{"formula": "Pca21-phase ZrO2 doped with 6.25% Y and 6.25% Sc (cation-site basis) and containing 3.12% compensating O vacancies (O-site basis)", "case": "zero stress, single Zr28Y2Sc2O62 SQS cell, homogeneous polarization switching with polar and spacer layers interchanged", "xc": "HSE06 on r2SCAN+rVV10 geometries", "remark": "a more distorted form of the stress-free polar phase is lower", "theoretical band gap (at the transition state) [eV]": 5.3}
{"formula": "perovskite phase of KTaO3", "case": "pseudomorphic (001) layer, equibiaxial strain -1%, crystal symmetry P4mm, pseudocubic axis convention a ≤ b", "xc": "PBEsol", "remark": "the same calculation in PBEsol on the r2SCAN+rVV10 structure missed its lab check", "ε∞,aa": 5.40, "high-frequency dielectric constant along b": 5.40, "high-frequency relative permittivity parallel to the c axis": 5.25}
{"formula": "hydrogen-covered silicon (001)-2×1 surface with its in-plane lattice parameter changed by −3.0%", "case": "reaction SiH4(g) + H* → SiH3* + H2(g) (exchange with a surface group; the molecule's Si atom gives one of its own H atoms to the leaving group, and takes the surface's) at a surface Si atom, 2.22 nm² surface cell", "xc": "ωB97M-V//r2SCAN+rVV10", "remark": "not checked against measurements", "pre-reaction adsorption energy, negative when bound [eV]": -0.19, "energy of the separated products relative to the separated reactants [eV]": -0.09, "pre-desorption reaction energy, from separated reactants to adsorbed products [eV]": -0.15, "desorption energy E_des (gaseous product) [eV]": 0.06}
{"formula": "single Li atom on freestanding monolayer 1H-MoS2 with an O_S substitutional defect in the upper face", "case": "as adsorbed, incident from above", "xc": "r2SCAN+rVV10", "remark": "this method missed its lab check", "atom height above the monolayer mid-plane [Å]": 2.66}